Computed values

crystal; system; method; remark; result
adlayer of Me-amd on Al/Cu-terminated η2-CuAl(001) (axes b < c < a); 1.23 nm² cell, Me-amd: N,N'-dimethylacetamidinate; rev-vdW-DF2; "not checked against measurements; the surface itself rearranges; at best metastable in rev-vdW-DF2; may be far too high, as forms that rebuild the surface were set aside"; ΔEf per adsorbate at θ = 4.9 nm⁻² (ref. CH4(g), NH3(g), H2(g)) 3.80 eV
surface-bound SiH on the (100) facet of rhodium; 1.16 nm² cell; RPBE//rev-vdW-DF2; -; "E_f per adsorbate at 0.9 nm⁻² (average, referenced to SiH4(g) and H2(g)) -2.11 eV; E_f per adsorbate at 5.2 nm⁻² (average, referenced to SiH4(g) and H2(g)) -2.18 eV; E_f per adsorbate at 7.7 nm⁻² (average, referenced to SiH4(g) and H2(g)) -2.15 eV; E_f per adsorbate at 10.3 nm⁻² (average, referenced to SiH4(g) and H2(g)) -1.97 eV; E_f per adsorbate at 12.0 nm⁻² (average, referenced to SiH4(g) and H2(g)) -1.76 eV; E_f per adsorbate at 13.8 nm⁻² (average, referenced to SiH4(g) and H2(g)) -1.54 eV"
homoepitaxial Ir adatom layer on Ir(100); 1.19 nm² cell; RPBE//rev-vdW-DF2; not checked against measurements; "ΔEf per adsorbate at 0.8 nm^-2 vs. Ir(s), mean 0.70 eV; ΔEf per adsorbate at 13.4 nm^-2 vs. Ir(s), mean -0.02 eV"
CH3CH(CH2)CH3 overlayer on Al-terminated D023-ZrAl3(110); 1.47 nm² cell; r2SCAN+rVV10//rev-vdW-DF2; not checked against measurements; "E_f per adsorbate at 4.8 nm⁻² (average, referenced to CH4(g) and H2(g)) 2.52 eV; E_f per adsorbate at 5.4 nm⁻² (average, referenced to CH4(g) and H2(g)) 2.77 eV"
adlayer of atomic Si on Al/Cu-terminated θ-CuAl2(101); 1.41 nm² cell; RPBE//rev-vdW-DF2; "not checked against measurements; the surface itself rearranges; lies above a mixture of thinner and denser layers in rev-vdW-DF2"; "E_f per adsorbate at 6.4 nm⁻² (average, referenced to SiH4(g) and H2(g)) 0.00 eV; E_f per adsorbate at 8.5 nm⁻² (average, referenced to SiH4(g) and H2(g)) 0.11 eV"
SiH adsorbed on Si/Ti-terminated Ti5Si3(0001); 1.44 nm² cell; optB88-vdW//rev-vdW-DF2; not checked against measurements; "E_f per adsorbate at 2.8 nm⁻² (average, referenced to SiH4(g) and H2(g)) -0.68 eV; E_f per adsorbate at 6.9 nm⁻² (average, referenced to SiH4(g) and H2(g)) -0.65 eV; E_f per adsorbate at 8.3 nm⁻² (average, referenced to SiH4(g) and H2(g)) -0.52 eV; E_f per adsorbate at 11.1 nm⁻² (average, referenced to SiH4(g) and H2(g)) -0.38 eV; E_f per adsorbate at 12.5 nm⁻² (average, referenced to SiH4(g) and H2(g)) -0.32 eV; E_f per adsorbate at 14.6 nm⁻² (average, referenced to SiH4(g) and H2(g)) -0.25 eV"
acac/Ni2Al3(10-11) (Al-terminated); 1.21 nm² cell, acac: acetylacetonate; optB88-vdW//rev-vdW-DF2; "not checked against measurements; a forced packing, past saturation"; ΔEf per adsorbate at θ = 4.1 nm⁻² (ref. CH4(g), H2O(g), H2(g)) 2.86 eV
adlayer of NiCp on Ni/Si-terminated NiSi(010) (axes b < a < c); 1.73 nm² cell; rev-vdW-DF2; "not checked against measurements; the surface itself rearranges; a forced packing, past saturation"; integral formation energy per adsorbate at 4.0 nm⁻², Ni(s)/CH4(g)/H2(g) references 4.97 eV
atomic fluorine adsorbed as a layer on Al/Ru-terminated RuAl(110); 1.01 nm² cell; r2SCAN+rVV10//rev-vdW-DF2; "not checked against measurements; the slab's lower magnetic state isn't used"; "mean energy of formation per adsorbate from F2(g) at 1.0 per nm² -3.72 eV; mean energy of formation per adsorbate from F2(g) at 3.9 per nm² -3.79 eV; mean energy of formation per adsorbate from F2(g) at 5.9 per nm² -3.83 eV; mean energy of formation per adsorbate from F2(g) at 7.9 per nm² -3.77 eV; mean energy of formation per adsorbate from F2(g) at 9.9 per nm² -3.80 eV"
CN adlayer on Al-terminated NiAl(100); 1.0 nm² cell; RPBE//rev-vdW-DF2; "not checked against measurements; the surface itself rearranges; at best metastable in rev-vdW-DF2"; "ΔEf per adsorbate at θ = 10.0 nm⁻² (ref. CH4(g), NH3(g), H2(g)) 2.88 eV; ΔEf per adsorbate at θ = 12.1 nm⁻² (ref. CH4(g), NH3(g), H2(g)) 3.26 eV"